When an O atom (neighbours Ga at 1.82 Å (which has 4 O), Zn at 1.92 Å (4 O), Zn at 1.97 Å (4 O); 2.42 Å from the defect) at interstitial H (charge 0; as H on metal; nearest metals Zn at 1.8 Å, Zn at 1.9 Å, Zn at 2.2 Å, Zn at 2.6 Å and Zn at 2.8 Å) in amorphous gallium-zinc oxide (1:1 Ga:Zn) is calculated with r2SCAN meta-GGA (remark: a learned potential made the glass; the structure isn't a minimum in HSE06; this form is never the stable one in HSE06), the integrated s spin density within the atom's PAW sphere is 0.005 electrons and the spin-up minus spin-down p occupancy of the atom's PAW sphere is 0.096 electrons.
We ran r²SCAN+rVV10 on one CH4 molecule in silicon oxycarbide (amorphous, 9 at% C, 0 at% H, model formula Si42C10O64) (TS geometry, bottleneck site of one supercell, within a ring formed by 8 Si, 2 C and 6 O atoms, centred 1.42 Å from the closest atom of the undistorted network, shortest contact H···O = 2.03 Å) (remark: the glass is a bond-switching model) and found that its 7th highest harmonic vibrational wavenumber of the guest in the rigid glass is 1440 cm⁻¹, its 8th highest harmonic vibrational wavenumber of the guest in the rigid glass is 1340 cm⁻¹, its 9th highest harmonic vibrational wavenumber of the guest in the rigid glass is 1330 cm⁻¹, its 10th highest harmonic vibrational wavenumber of the guest in the rigid glass is 820 cm⁻¹, its 11th highest harmonic vibrational wavenumber of the guest in the rigid glass is 620 cm⁻¹ and its 12th highest harmonic vibrational wavenumber of the guest in the rigid glass is 500 cm⁻¹.
We ran DFT (PBEsol) on Ti at the coincidence interface of Ir(111) with O-terminated α-quartz SiO2(0001) (one solute atom per 0.83 nm², matched at 13:4 surface cells, rotated by 13.9°, SiO2 strained by -0.4% and -0.4%) (remark: not checked against measurements; an idealized interface, with no sites tried inside the SiO2; the partner has distorted) and found that its minimum segregation energy over all sites, relative to a substitutional site in bulk Ir (negative if bound) is -2.51 eV.
We ran ωB97M-V/SMD//B3LYP-D4 on aqueous-phase oxidation of the silicon–hydrogen bond in Si(OH)2F-H by peroxyacetic acid (3 additional explicit water molecules, 1 M etchant, stepwise oxidation) (remark: this method missed its lab check) and found that its electronic energy of the reactant complex relative to the isolated reactants is -45.2 kJ/mol, its electronic energy of the first transition state (Si–O bond formation with hydrogen transfer) with respect to the isolated reactants is -8.5 kJ/mol, its electronic energy of the intermediate adduct with respect to the isolated reactants is -26.9 kJ/mol and its product complex (PC) electronic energy relative to infinitely separated reactants is -502.3 kJ/mol.
We ran r²SCAN+rVV10 on the tetragonal (P42/nmc) phase of ZrO2 doped with Al on 6.25% of cation sites, with 1.56% of the O sites vacant for charge compensation (on a (111) polar-phase template at -3% epitaxial strain, in its own energetically favored orientation, one Zr30Al2O63 quasirandom configuration) (remark: not checked against measurements) and found that its calculated electronic band gap (counting any defect levels) is 4.27 eV.
When the gas-phase dissociation HfCp(OMe)⁻ → Hf(OMe) + Cp⁻ is calculated with ωB97M-V//ωB97X-D3(BJ) (remark: not checked against measurements), the dissociation energy at 0 K is 2.73 eV.
We ran LAK on r²SCAN geometries on an O atom (bonded to 3 In and 1 Zn at 2.06 to 2.19 Å) in a-InGaZnO (In:Ga:Zn = 1:1:2) (pristine structure from quench run 3) (remark: such values missed their lab check; a learned potential made the glass) and found that its nuclear quadrupole coupling constant C_Q of ¹⁷O is 1.18 MHz.
When an inhibitor layer of ethanol (bound by EtOH + OH* → C2H5O* + H2O) on OH-terminated amorphous Al2O3 (7.2 OH nm⁻²) (in-plane cell area 1.11 nm²) is calculated with optB88-vdW//r²SCAN+rVV10 (remark: r2SCAN+rVV10 missed its lab check on layers' densities and losses; one patch of a glass that a learned potential made; the slab has a lower form), the saturation density of molecules, until sites are exhausted or further molecules bind over 0.6 eV more weakly than the first is 5.4 molecules per nm².